Computed values

the surface reaction SiH2CH3(a) → CH3(a) + SiH2(a) on NiSi(010) terminated by both Ni and Si atoms (cell with b < a < c) was studied in harmonic transition-state theory on RPBE//rev-vdW-DF2 (remark: a bond is so stretched that an adsorbate may be little more than its pieces), where its 200 °C forward rate constant, log10(k/s⁻¹) equals 2.1, its 300 °C forward rate constant, log10(k/s⁻¹) equals 4.0 and its 400 °C forward rate constant, log10(k/s⁻¹) equals 5.3.
Within HSE06 on r2SCAN geometries, an O atom (bonded to 2 In and 2 Ga; 3.31 Å from the defect) at an O vacancy with one H 6.8 Å away (charge +1; as H on metal; the missing O was bonded to 2 In, 1 Ga and 1 Zn; the metals nearest to the vacant site are Zn at 1.9 Å, In at 1.9 Å, Ga at 2.3 Å, In at 2.5 Å and In at 3.4 Å) in amorphous In-Ga-Zn oxide (In:Ga:Zn = 3:2:1) (remark: such values missed their lab check; a learned potential made the glass; includes a lasting rearrangement of the glass) is found to have a ¹⁷O quadrupolar coupling constant C_Q of 3.09 MHz.
Cl elimination from adsorbed IrCl(CO)3 to adsorbed Ir(CO)3 on Si-terminated IrSi(011) (lattice axes b < a < c) carrying 7.6 I/nm² (simulation cell of 1.57 nm² in the surface plane) was studied in r2SCAN+rVV10//rev-vdW-DF2 (remark: the same calculation in rev-vdW-DF2 missed its lab check on clean surfaces' barriers; the saddle has no imaginary mode on a rigid slab; the layer rearranges into a higher form than its reference, and a lower one may exist; it binds differently on the clean surface), where its ΔE_TS relative to the clean surface (gas-phase reference for both) equals 4.71 eV.
H_i-Ga_Si in zinc-blende Si0.5Ge0.5 in F-43m (an ordered alloy, charge -1, spin 1/2, about Cs symmetry, nucleus: Si with 1 H at 1.58 Å and 3 Ge at 2.37 Å, with the most spin) was studied in PBEsol on HSE06 geometries (remark: this charge is never the stable one; probably depends on the cell's size), where its spin density integrated over the atom's Voronoi cell equals 0.098 electrons.